DFT results

[PBEsol] BaGa2As2 (space group P21/c), -4.5% biaxial strain in the (010) plane, other dimensions held (remark: doubtful): strain energy = 39.87 meV/atom